Computed values

Calculations on the band of the O-H stretch of hydrogen-bonded OH bonded to Si (the highest in wavenumber of 3 such; one mode per cell) at the reacting site after the step O-H* + Hf(NEtMe)4 → O-Hf(NEtMe)3* + HNEtMe on amorphous SiO2 with 4.1 OH/nm² (1.5 nm² surface cell) with r²SCAN+rVV10 (remark: one small patch, and a learned potential made the glass; the product may have lower forms) yield a mean length of the bonds involved in the stretch of 0.981 angstrom, an axial component of the bond's Cartesian interatomic force constant of 40.4 eV/Å² and a hydrogen-bonding distance r(H···O) of 1.80 angstrom.

With PBEsol, we obtain for the band of the Sb-H stretch of SbH2 bonded to Si (2 modes per cell) at the reacting site after the step SbH3(g) → SbH2* + H* (at two bonded surface atoms (bare Si and bare Si)) on otherwise hydrogen-terminated Si(110) surface (1.3 nm² surface cell) (remark: the product may have lower forms) a mean length of the bonds involved in the stretch of 1.736 angstrom.